ZnInGaO4 [R3m], Al on Ga's site, ordered model, neutral, 1e20 defects/cm³
functional: HSE06 (partly with r2SCAN force constants) + T-matrix and Boltzmann transport
remark: the same calculation in r2SCAN missed its lab check; the real, disordered material conducts heat much less well
mode-averaged phonon scattering rate at 0.5 THz due solely to defect-induced mass disorder: 0.0020 ns⁻¹
mode-averaged phonon scattering rate at 1 THz due solely to defect-induced mass disorder: 0.030 ns⁻¹
mode-averaged phonon scattering rate at 1.5 THz due solely to defect-induced mass disorder: 0.15 ns⁻¹
mode-averaged phonon scattering rate at 2 THz due solely to defect-induced mass disorder: 0.42 ns⁻¹
mode-averaged phonon scattering rate at 3 THz due solely to defect-induced mass disorder: 0.63 ns⁻¹
mode-averaged phonon scattering rate at 4 THz due solely to defect-induced mass disorder: 2.8 ns⁻¹